V2FeSi2 (space group P4/mbm); r2SCAN; unit-cell edge length a: 6.121 Å; c: 3.374 Å; mass per unit volume: 5.619 g cm⁻³; mean nearest-neighbour (NN) spacing: 2.366 Å